First-principles data

crystal, case, functional, remark, mean harmonic wavenumber weighted by IR intensity [1/cm]
"hydroxylated α-cristobalite SiO2(101) (single silanols, 4.9 OH/nm²)", "band of the scissor of CH2 bonded to C and Ru (mixed with the C-C stretch of CH2 bonded to C and Ru; antisymmetric deformation of CH3 bonded to C; 2 modes per cell) at the reacting site after the step O-H* + Ru(EtCp)(dmpd) → O-Ru(dmpd)* + EtCpH (dmpd = 2,4-dimethylpentadienyl), slab model with a cell area of 1.6 nm²", r2SCAN+rVV10, such values missed their lab check in r2SCAN+rVV10; the product may have lower forms, 1512